We ran HSEsol on Sr2NiRu3Ge4 in C222 (remark: doubtful: the cell and its end members may not have kept one structure) and found that its enthalpy of mixing ΔH_mix from the I4/mmm end members SrRu2Ge2 and SrNi2Ge2 is -7.642 meV per atom.